{"formula": "non-crystalline Si–Al–Ca–Ti–O (19.4 at.% Si, 10.6 at.% Al, 4.8 at.% Ca, 1.8 at.% Ti and 63.3 at.% O)", "xc": "r2SCAN+rVV10", "remark": "a learned potential made the glass", "density [g cm⁻³]": 2.669, "elastic modulus (E) [GPa]": 80.486, "average cation coordination": 4.426, "average nearest-neighbor bond length [Å]": 1.842, "energy of formation [eV per atom]": -3.106}